Simulation summary

Compound  Symmetry  Theory  Result  lab value
CaAg2Cd9  #141  r2SCAN  mass per unit volume 8.01 g/cm^3; energy relative to the most stable decomposition products 10 meV/atom; cohesive energy (E_coh) 1.60 eV atom⁻¹; N(EF) 0.36 per eV per atom  -
Sr4CoSbO8  #65  r2SCAN  mass per unit volume 5.55 g/cm^3; energy relative to the most stable decomposition products 6 meV/atom; cohesive energy (E_coh) 5.14 eV atom⁻¹  -
Mn3FeGe2  #72  r2SCAN  mass per unit volume 6.95 g/cm^3; energy relative to the most stable decomposition products 8 meV/atom; cohesive energy (E_coh) 3.85 eV atom⁻¹; N(EF) 0.70 per eV per atom  -
Rh4InAs3  #6  r2SCAN  mass per unit volume 9.58 g/cm^3; energy relative to the most stable decomposition products 25 meV/atom; cohesive energy (E_coh) 4.62 eV atom⁻¹; N(EF) 0.18 per eV per atom  -
sibirskite (CaBO2(OH))  -  r2SCAN  mass per unit volume 2.61 g/cm^3; energy relative to the most stable decomposition products -11 meV/atom; cohesive energy (E_coh) 5.76 eV atom⁻¹  -
CeMn2Si2C  #123  r2SCAN  mass per unit volume 6.20 g/cm^3; energy relative to the most stable decomposition products 37 meV/atom; cohesive energy (E_coh) 5.03 eV atom⁻¹; N(EF) 0.53 per eV per atom  -
MgPt2Si2  P4/nmm  r2SCAN  mass per unit volume 9.66 g/cm^3; energy relative to the most stable decomposition products 112 meV/atom; cohesive energy (E_coh) 5.14 eV atom⁻¹; N(EF) 0.36 per eV per atom  -
Pr2Fe2Si2C  #12  r2SCAN  mass per unit volume 6.23 g/cm^3; energy relative to the most stable decomposition products -27 meV/atom; N(EF) 0.28 per eV per atom  -
TiP  I41md  r2SCAN  mass per unit volume 4.19 g/cm^3; cohesive energy (E_coh) 5.16 eV atom⁻¹; N(EF) 0.603 per eV per atom  TiP (phase not stated): density = 4.08 g/cm³ (hexagonal)
SrFe2O4  P21/c  r2SCAN+U  mass per unit volume 4.33 g/cm^3; energy relative to the most stable decomposition products 2 meV/atom  -
CuCdGaS3  C2221  r2SCAN+rVV10  mass per unit volume 4.64 g/cm^3; energy relative to the most stable decomposition products 22 meV/atom; cohesive energy (E_coh) 3.66 eV atom⁻¹  -
Ti3GeO8  #21  r2SCAN  mass per unit volume 4.26 g/cm^3; energy relative to the most stable decomposition products 30 meV/atom; cohesive energy (E_coh) 6.31 eV atom⁻¹  -
CaZn2  #74  r2SCAN  mass per unit volume 4.59 g/cm^3; energy relative to the most stable decomposition products -35 meV/atom; cohesive energy (E_coh) 1.99 eV atom⁻¹; N(EF) 0.47 per eV per atom  -
CdAsP  I212121  r2SCAN+rVV10  mass per unit volume 5.17 g/cm^3; energy relative to the most stable decomposition products 24 meV/atom; cohesive energy (E_coh) 2.78 eV atom⁻¹  -
VNiAl  #63  r2SCAN  mass per unit volume 6.07 g/cm^3; energy relative to the most stable decomposition products 29 meV/atom; cohesive energy (E_coh) 4.75 eV atom⁻¹; N(EF) 0.85 per eV per atom  -
NdRuBr  #164  vdW-DF-cx  mass per unit volume 6.56 g/cm^3; energy relative to the most stable decomposition products 51 meV/atom; N(EF) 0.71 per eV per atom  -
Ni5GeAs  P4/mmm  r2SCAN  mass per unit volume 8.78 g/cm^3; energy relative to the most stable decomposition products 11 meV/atom; cohesive energy (E_coh) 4.52 eV atom⁻¹; N(EF) 0.60 per eV per atom  -
Sc2NiSi  #38  r2SCAN  mass per unit volume 4.20 g/cm^3; energy relative to the most stable decomposition products 55 meV/atom; cohesive energy (E_coh) 5.03 eV atom⁻¹; N(EF) 0.52 per eV per atom  -
Mg3NiO4  #221  r2SCAN+U  mass per unit volume 4.38 g/cm^3; energy relative to the most stable decomposition products -5 meV/atom  -
YFe2Ge2  #139  r2SCAN  mass per unit volume 6.87 g/cm^3; energy relative to the most stable decomposition products -27 meV/atom; cohesive energy (E_coh) 4.72 eV atom⁻¹; N(EF) 0.32 per eV per atom  -
Sc2Ir  Fd-3m  r2SCAN  mass per unit volume 8.12 g/cm^3; energy relative to the most stable decomposition products 50 meV/atom; cohesive energy (E_coh) 5.85 eV atom⁻¹; N(EF) 1.07 per eV per atom  -
TeSe2  #5  r2SCAN+rVV10  mass per unit volume 5.48 g/cm^3; energy relative to the most stable decomposition products -5 meV/atom; cohesive energy (E_coh) 2.65 eV atom⁻¹  -
Li6Nb2O7  #2  r2SCAN  mass per unit volume 3.82 g/cm^3; energy relative to the most stable decomposition products 67 meV/atom; cohesive energy (E_coh) 5.24 eV atom⁻¹  -
Al5Si  #65  r2SCAN  mass per unit volume 2.91 g/cm^3; energy relative to the most stable decomposition products 96 meV/atom; cohesive energy (E_coh) 3.68 eV atom⁻¹; N(EF) 0.36 per eV per atom  -
Hf2ZrNi4Si4  Immm  r2SCAN  mass per unit volume 8.62 g/cm^3; energy relative to the most stable decomposition products -16 meV/atom; cohesive energy (E_coh) 5.97 eV atom⁻¹; N(EF) 0.17 per eV per atom  -
NiGeO2  #4  r2SCAN+U  mass per unit volume 4.37 g/cm^3; energy relative to the most stable decomposition products 290 meV/atom  -
MnPd4  #87  r2SCAN  mass per unit volume 10.69 g/cm^3; energy relative to the most stable decomposition products 9 meV/atom; cohesive energy (E_coh) 4.22 eV atom⁻¹; N(EF) 0.97 per eV per atom  -
Na5SiP3  #14  r2SCAN  mass per unit volume 2.09 g/cm^3; energy relative to the most stable decomposition products -48 meV/atom; cohesive energy (E_coh) 2.79 eV atom⁻¹  -
Zr3SiO  #63  r2SCAN  mass per unit volume 6.40 g/cm^3; energy relative to the most stable decomposition products 18 meV/atom; cohesive energy (E_coh) 6.56 eV atom⁻¹; N(EF) 0.32 per eV per atom  -
NaYO2  R-3m  r2SCAN  mass per unit volume 4.34 g/cm^3; energy relative to the most stable decomposition products 10 meV/atom; cohesive energy (E_coh) 5.76 eV atom⁻¹  -
Ca6Si6O17(OH)2  #2  r2SCAN  mass per unit volume 2.69 g/cm^3; energy relative to the most stable decomposition products 4 meV/atom; cohesive energy (E_coh) 6.07 eV atom⁻¹  Ca6Si6O17(OH)2 (xonotlite, P2/c): density = 2.71 g/cm³ (measured specific gravity)
Ti2ZnN  #63  r2SCAN  mass per unit volume 5.75 g/cm^3; energy relative to the most stable decomposition products -8 meV/atom; N(EF) 0.53 per eV per atom  -